| crystal | space group | system | theory | remark | result |
|---|---|---|---|---|---|
| zirconium monocarbide | Fm-3m, #225 | palladium diffusion via vacancies, occupying the C lattice site, associated with a missing C atom | DFT (r2SCAN) | not checked against measurements; activation energies built on it missed their lab check | activation energy for migration in three dimensions 3.23 eV; E_saddle,max (solute hops) − E_min (solute–vacancy pair) 1.57 eV |
| molybdenum monocarbide | P-6m2, #187 | magnesium diffusion via vacancies, occupying the Mo lattice site, associated with a missing Mo atom | PBEsol on r2SCAN geometries | not checked against measurements; activation energies built on it missed their lab check | barrier to migration parallel to the (001) plane 3.04 eV; upper bound on the 3D migration barrier 3.47 eV; E_saddle,max (solute hops) − E_min (solute–vacancy pair) 1.19 eV |